Calculated properties

LDA gives ordered Sn₀.₅Ge₀.₅S [P2₁/m, #11] (on the lattice of SnGeSe2) (remark: doubtful) a conduction-band effective mass of 0.32 m_e.
optB88-vdW gives ordered Hf₀.₇₅Zr₀.₂₅O₂ [Cmmm, #65] (at 15 GPa) a conduction-band effective mass of 0.93 m_e.
r²SCAN gives zinc-blende carborundum a conduction-band effective mass of 0.29 m_e. Experimentally, it has an electron mass of 0.31 m_e (zincblende).
LDA gives ordered Sr₂AlTa₀.₅Nb₀.₅O₆ [I4/mmm, #139] (remark: doubtful) a conduction-band effective mass of 0.40 m_e.
PBE gives cubic SrF2 [Fm-3m] (+1% biaxial strain in the (001) plane) a conduction-band effective mass of 0.52 m_e.
PBE predicts that ordered Ge₀.₂₅Si₀.₇₅ [P3m1, #156] has a conduction-band effective mass of 0.28 m_e.
PBE+D3(BJ) gives ordered Ge₂.₅Si₀.₅N₄ [Pm, #6] (at 20 GPa) a conduction-band effective mass of 0.33 m_e.
PBEsol predicts that NaH₆TeO₆F [R3, #146] (-1.6% uniaxial strain along [0001]) has a conduction-band effective mass of 0.72 m_e.
PBE predicts that barium metatitanate [C222₁, #20] has a conduction-band effective mass of 0.84 m_e. When BaTiO3 (P4mm) is measured, the electron mass is 6.5 m_e.
r²SCAN+D3(BJ) gives LaAuTi₂O₆ [P4/mmm, #123] a conduction-band effective mass of 0.48 m_e.
LAK gives KScZr₂O₆ [Amm2, #38] (remark: doubtful) a conduction-band effective mass of 1.82 m_e.
r²SCAN predicts that AlBNAs [R3m] has a conduction-band effective mass of 0.35 m_e.
r²SCAN gives Rb4HgP2 [R-3m] a conduction-band effective mass of 0.31 m_e.
LAK gives calcite calcium carbonate (+1.5% shear strain between [1-100] and [0001]) (remark: doubtful) a conduction-band effective mass of 1.62 m_e.
optB86b-vdW gives ScAl₃O₆ [Cm, #8] (on the lattice of ScGa3O6) a conduction-band effective mass of 0.53 m_e.
r²SCAN predicts that orthorhombic caesium lead bromide has a conduction-band effective mass of 0.71 m_e.
PBE predicts that Na2WO4 [Fd-3m] (+1.6% biaxial strain in the (001) plane) has a conduction-band effective mass of 0.56 m_e.
r²SCAN predicts that ordered Ge₀.₇₅Si₀.₂₅O₂ [C2/m, #12] has a conduction-band effective mass of 0.31 m_e.
r²SCAN gives ordered Hf₀.₅Zr₀.₅SnS₄ [C2/m, #12] (-0.5% uniaxial strain along [010]) a conduction-band effective mass of 0.33 m_e.
r²SCAN predicts that ScBi₂GaO₆ [R-3, #148] (-3% biaxial strain in the (0001) plane, other dimensions held) has a conduction-band effective mass of 0.43 m_e.
PBEsol gives aluminum orthotantalate [C2/m, #12] (-3.6% biaxial strain in the (001) plane, other dimensions held) a conduction-band effective mass of 1.06 m_e.
LDA predicts that PbZn₂SeTe₂ [Imm2, #44] (remark: doubtful) has a conduction-band effective mass of 0.25 m_e.
r²SCAN+rVV10 predicts that Pb₂BiTaO₆ [Pmm2, #25] has a conduction-band effective mass of 0.55 m_e.
PBE+D3(BJ) gives ordered CsSn₀.₅Ge₀.₅I₃ [P4/m, #83] (remark: doubtful: the gap is so narrow that the bands may be inverted) a conduction-band effective mass of 0.07 m_e.